DFT results

compound & space group & case & theory & average in-plane stress (tensile positive) [GPa] \\
\hline
GeN$_8$Si$_5$ & No. 6 & -3% (001) biaxial strain & PBEsol & -14.16 \\
Mg2CdPb & Pmm2 & -3% biaxial strain in the (100) plane & RPBE & -0.209 \\
MoO$_6$Re & No. 191 & +3% (10$\bar{1}$0) biaxial strain & PBEsol & 12.37 \\
scheelite-type GeHfO$_4$ & - & +3% (001) biaxial strain & PBEsol & 13.46 \\
Hg$_2$Te$_3$Zn & No. 5 & (100)-plane biaxial strain: +2%, cell clamped out of plane & PBE & 0.465 \\
Mo$_4$Se$_3$Te$_5$ & No. 6 & -2% (001) biaxial strain & rev-vdW-DF2 & -3.663 \\
CaGaLi & No. 187 & -1.6% (0001) biaxial strain & r2SCAN & -1.383 \\
Ga$_3$In$_2$Sb$_5$ & No. 119 & +2.4% (001) biaxial strain & vdW-DF-cx & 1.434 \\
epsilon-Ag3Sn & Pmmn & -2.4% biaxial strain in the (001) plane & PBEsol & -2.963 \\
GeO$_6$Si$_2$ & No. 21 & +2.4% (100) biaxial strain & PBEsol & 3.867 \\
Ba$_2$O$_6$TiZr & No. 123 & +2.4% (001) biaxial strain & PBEsol & 7.604 \\
BrCsI$_2$Sn perovskite & No. 123 & +1.5% (001) biaxial strain & rev-vdW-DF2 & 0.613 \\
Al2AsSb & R3m & +1.5% biaxial strain in the (0001) plane, other dimensions held & LDA & 2.154 \\